Calculated properties

[r²SCAN ΔSCF on r²SCAN+rVV10 geometries] NiSi(010) (clean surface, Pnma indexing, b = shortest axis), surface Ni atom (bonded to H and 4 Si, and to Si of the adsorbate; 0.2 Å above the adsorbate-free surface's top heavy atom; one of 2 alike) beside intact adsorbed trisilylamine, at a coverage of 0.89/nm² (remark: its lab check passed, but had no case like this; the thin slab distorts; the surface is metastable, as it has a lower form; partly dissociated, with a bond stretched by over 18%; at best metastable, as a reacted form is lower): Ni 2p3/2 binding energy shift relative to the substrate peak = 0.02 eV, Ni 2p3/2 initial-state shift vs. the substrate line = -0.08 eV, final-state relaxation term in BE(Ni 2p3/2) − BE(substrate Ni 2p3/2) = 0.10 eV